Simulation summary

* Na2AcYTeS3 (Pm, monoclinic): rVV10 electron effective mass 0.57 m_e
* MgCd4Se2Te3 (R3m, rhombohedral): AM05 enthalpy of formation -0.54 eV/atom
* TeSeO6 (R-3), +2.4% uniaxial strain along [0001], other dimensions held: HSE06 calculated smallest direct gap 2.347 eV
* WV4 (P-1, triclinic): r²SCAN a 3.029 angstrom, b 5.001 angstrom, length of lattice vector c 4.996 angstrom, density 9.345 g/cm³, average distance from each atom to its closest neighbor 2.596 angstrom, mean interatomic distance between tungsten and its 8 nearest neighbouring atoms 2.622 angstrom
* zinc-blende CdTe (F-43m), +1% uniaxial strain along [001]: Stillinger-Weber (force field) elastic strain energy 0.346 meV atom⁻¹, uniaxial stress (tension positive) 0.324 GPa
* Cs2RuClBr5 (I4mm, tetragonal): HSE12s magnetic moment per atom 0.22 μB per atom
* Cd2Cu (I4/mmm, tetragonal): r²SCAN ρλ figure of merit for basal-plane transport 10.02 10⁻¹⁶ Ω m², ρλ figure of merit for c-axis transport 9.561 10⁻¹⁶ Ω m²
* RaTiO3 (Pm-3m), on the lattice of RaHfO3: OFR2 calculated smallest direct gap 1.705 eV
* GeBiTe3 (R-3): r²SCAN+D3(BJ) enthalpy of formation -0.19 eV/atom
* KCdSb (P63/mmc, hexagonal): PET-OMat-S (machine-learned potential) mean atomic volume 36.5 Å³ per atom
* InGa2BPN3 (Cm, monoclinic): MGGAC electron effective mass 0.21 m_e
* Hf3NiN (Cmcm, orthorhombic): GGA-PBEsol B0 186 GPa